Q: What does DFT-PBEsol give for monoclinic Na2NiO3 (space group C2/m, monoclinic)?
A: The mean distance from the Ni site to its 6 nearest neighbours is 1.919 Å.

Q: What does DFT-r2SCAN give for NiTi2Te4 (space group C2/m)?
A: The mean distance from the Ni site to its 6 nearest neighbours is 2.675 Å.